Computed values

compound, symmetry, system, theory, result
Li4BaMgSi2, #25, "biaxially strained by -3.6% in the (100) plane, cell otherwise fixed", GGA-PBEsol, "energy relative to the unstrained cell 14.40 meV/atom; mean in-plane stress, positive in tension -3.225 GPa"
ordered In0.25Ga0.5Al0.25As, #6, -, B3PW91, calculated band gap 1.10 eV